Simulation summary

- ordered RbBr0.75I0.25 (Cmmm): DFT (r2SCAN) static dielectric constant κ 5.0
- In2AlP2As (Cm): DFT (PBEsol) (remark: doubtful) static dielectric constant κ 13.6
- Sn2OFBr (Cmme): r²SCAN+D3(BJ)-ATM (remark: doubtful: the cell's symmetry or starting geometry may have kept it from a lower structure) static dielectric constant κ 106.5
- TlHF2 (R-3m): DFT (PBEsol) static dielectric constant κ 14.6
- CsYIn2I4Br2 (P1), +1% uniaxial strain along [001]: DFT (r2SCAN) (remark: doubtful: this method may have relaxed the cell to another structure than the given one) static dielectric constant κ 11.7
- ScBi2SbS6 (P1), +2.4% uniaxial strain along [001]: DFT (r2SCAN) static dielectric constant κ 29.3
- AlPS2Se2 (P1): DFT (r2SCAN) static dielectric constant κ 7.5
- Ca2YAgSe4 (P2/m): r²SCAN+D3(BJ)-ATM static dielectric constant κ 16.3
- ordered NaBa0.75Sr0.25As (P-43m): DFT (PBEsol) (remark: doubtful) static dielectric constant κ 11.1
- ordered Mg0.5Zn0.25Cd0.25Se (Cm), +2% biaxial strain in the (010) plane: DFT (PBEsol) static dielectric constant κ 9.1
- Ba2ZrPdO6 (Fm-3m): DFT-LDA (remark: doubtful) static dielectric constant κ 21.2
- layered hexagonal MgMoN2, +1% uniaxial strain along [0001]: AM05 static dielectric constant κ 15.4
- rock-salt MgSe (Fm-3m), -4.5% uniaxial strain along [111], other dimensions held: DFT (r2SCAN) static dielectric constant κ 14.5
- Au2N2C2SO (Pm): r²SCAN+D3(BJ) static dielectric constant κ 5.1
- RbCl2 (I4/mmm): PBEsol+D4 static dielectric constant κ 9.2
- LiAlO2 (I-42d), on the lattice of LiGaO2: DFT (PBEsol) static dielectric constant κ 6.8
- SrSiSO6 (P312): DFT (PBEsol) static dielectric constant κ 9.7
- MgPo (F-43m): DFT-LDA (remark: doubtful) static dielectric constant κ 9.4
- YTeF (P63mc), on the lattice of YSeF: DFT (PBEsol) static dielectric constant κ 13.0
- CaMg2Se3 (Immm): DFT (PBEsol) static dielectric constant κ 18.4
- zirconium germanate (Cmmm): r²SCAN+D3(BJ)-ATM static dielectric constant κ 22.9
- CaHfSi2O7 (C2): DFT (PBEsol) static dielectric constant κ 11.6
- zirconia (C2/m): DFT (PBEsol) static dielectric constant κ 15.4 [observed: ZrO2 (phase not stated): static permittivity 25 (approximate value)]
- ordered Cs0.5Rb0.5LiTe (P4mm): r²SCAN+D4 static dielectric constant κ 8.1